## amorphous Al89Hf11 oxide
DFT (r2SCAN) results
remark: a learned potential made the glass
static dielectric constant: 9.06

## Ta0.32Hf0.28Lu0.28Y0.12O1.96 glass
DFT (r2SCAN) results
remark: a learned potential made the glass
static dielectric constant: 17.0

## amorphous Zr58Al42 oxynitride with 6% N
DFT (r2SCAN) results
remark: a learned potential made the glass
static dielectric constant: 18.0

## Si0.8La0.2OxNy glass (N/(N+O) = 0.5)
DFT (r2SCAN) results
remark: a learned potential made the glass
static dielectric constant: 10.6

## amorphous Ti52Al48 oxide
DFT (r2SCAN) results
remark: a learned potential made the glass
static dielectric constant: 18.4

## amorphous Hf36Al32La32 oxide
DFT (r2SCAN) results
remark: a learned potential made the glass
static dielectric constant: 17.7

## Hf0.72Mg0.28O1.72 glass
DFT (r2SCAN) results
remark: a learned potential made the glass
static dielectric constant: 17.7

## Si0.47Y0.39Al0.14O1.735 glass
DFT (r2SCAN) results
remark: a learned potential made the glass
static dielectric constant: 9.75

## Ta0.71Zr0.29O2.355 glass
DFT (r2SCAN) results
remark: a learned potential made the glass
static dielectric constant: 19.8

## Zr0.5Si0.4Sc0.1O1.95 glass
DFT (r2SCAN) results
remark: a learned potential made the glass
static dielectric constant: 13.9

## Zr0.46Si0.34Hf0.2O2 glass
DFT (r2SCAN) results
remark: a learned potential made the glass
static dielectric constant: 13.8

## Ge39Se38Te23 glass
DFT (r2SCAN) results
remark: a learned potential made the glass
static dielectric constant: 16.5

## As12Sb31Te57 glass
DFT (r2SCAN) results
remark: a learned potential made the glass
static dielectric constant: 43.6

## Ge49S23Se28 glass
DFT (r2SCAN) results
remark: a learned potential made the glass
static dielectric constant: 17.2

## Si0.52H0.41N0.07 glass (density 2.156 g/cm³)
DFT (r2SCAN) results
remark: a learned potential made the glass
static dielectric constant: 11.5

## As14Ge5Sb5Se76 glass
DFT (r2SCAN) results
remark: a learned potential made the glass
static dielectric constant: 11.4

## Zr0.69Al0.18Ta0.13O1.975 glass
DFT (r2SCAN) results
remark: a learned potential made the glass
static dielectric constant: 20.8

## As23Ge34S43 glass
DFT (r2SCAN) results
remark: a learned potential made the glass
static dielectric constant: 13.4

## Ge30S24Se20Te26 glass
DFT (r2SCAN) results
remark: a learned potential made the glass
static dielectric constant: 11.5

## Ge50Se33Si17 glass
DFT (r2SCAN) results
remark: a learned potential made the glass
static dielectric constant: 16.3

## Al0.51Sc0.49O1.5 glass
DFT (r2SCAN) results
remark: a learned potential made the glass
static dielectric constant: 14.6

## Hf0.71Sc0.29O1.855 glass
DFT (r2SCAN) results
remark: a learned potential made the glass
static dielectric constant: 21.2

## As7S29Sb23Te41 glass
DFT (r2SCAN) results
remark: a learned potential made the glass
static dielectric constant: 30.1

## amorphous Al50Ti28Zr22 oxide
DFT (r2SCAN) results
remark: a learned potential made the glass
static dielectric constant: 16.8